1. trigonal strontium cadmium antimonide (SrCd$_{2}$Sb$_{2}$) in P$\bar{3}$m1, (10$\bar{1}$1) face: r²SCAN+rVV10 surface energy per unit area 0.47 J/m2
2. tetragonal TaMnPt$_{6}$ intermetallic in P4/mmm, (001) face: r²SCAN surface energy per unit area 2.10 J/m2
3. Hg3BeSe4 in I-42m, (110) surface: r²SCAN surface energy per unit area 0.25 J/m2
4. Mg2HgS3 in Fdd2, (100) surface: r²SCAN surface energy per unit area 0.52 J/m2
5. triclinic NaCa$_{7}$O$_{16}$(100) surface in P1: r²SCAN surface energy per unit area 0.51 J/m2
6. monoclinic silver zinc gallium telluride (AgZnGaTe$_{3}$) in Cm, (112) face: r²SCAN+rVV10 surface energy per unit area 0.41 J/m2
7. Zr6AlTe2 in P-62m, (11-20) surface: GGA-PBEsol surface energy per unit area 1.49 J/m2
8. triclinic PtICl(100) surface in P$\bar{1}$: r²SCAN surface energy per unit area 0.03 J/m2
9. rhombohedral tristrontium tungstate(0001) surface in R$\bar{3}$: r²SCAN+rVV10 (remark: may be polar) surface energy per unit area 1.65 J/m2
10. tetragonal barium oxide (Ba$_{5}$O$_{4}$) in I4/m, (310) face: r²SCAN surface energy per unit area 0.32 J/m2
11. hexagonal strontium silver antimonide (SrAgSb) in P6$_{3}$/mmc, (10$\bar{1}$1) face: r²SCAN (remark: may be polar) surface energy per unit area 0.85 J/m2
12. hexagonal Sc$_{5}$CuIn$_{3}$ intermetallic in P6$_{3}$/mcm, (11$\bar{2}$0) face: r²SCAN+rVV10 surface energy per unit area 1.52 J/m2
13. monoclinic Ca$_{8}$Mg$_{8}$NO$_{32}$As$_{7}$F$_{8}$(001) surface in C2: r²SCAN (remark: may be polar) surface energy per unit area 1.15 J/m2
14. orthorhombic Sc$_{3}$PN(010) surface in Pnma: r²SCAN surface energy per unit area 1.42 J/m2
15. Zr7Pd3 in P4/mmm, (105) surface: r²SCAN surface energy per unit area 1.62 J/m2
16. cubic strontium yttrium oxide(100) surface in Fd$\bar{3}$m: r²SCAN+rVV10 (remark: perhaps lowered by a distortion) surface energy per unit area 1.90 J/m2
17. trigonal ZrBaTeO$_{6}$(10$\bar{1}$2) surface in P$\bar{3}$1c: r²SCAN surface energy per unit area 0.81 J/m2
18. Ti6CN2 in P42/mnm, (110) surface: r²SCAN surface energy per unit area 2.66 J/m2
19. monoclinic magnesium ruthenium oxide (MgRuO$_{4}$) in P2/c, (010) face: r²SCAN surface energy per unit area 0.72 J/m2
20. monoclinic titanium nitride (Ti$_{4}$N) in C2/m, (001) face: r²SCAN surface energy per unit area 2.13 J/m2
21. NiRh2InB in P4/mmm, (001) surface, no spin: r²SCAN surface energy per unit area 1.96 J/m2
22. orthorhombic barium tungsten oxide (BaW$_{2}$O$_{6}$) in Cmcm, (120) face: r²SCAN surface energy per unit area 0.97 J/m2
23. orthorhombic vanadium chromium silicide (VCr$_{2}$Si$_{6}$) in C222, (100) face: r²SCAN surface energy per unit area 2.02 J/m2
24. Ruddlesden-Popper Zn$_{2}$K$_{3}$F$_{7}$(001) surface: r²SCAN surface energy per unit area 0.23 J/m2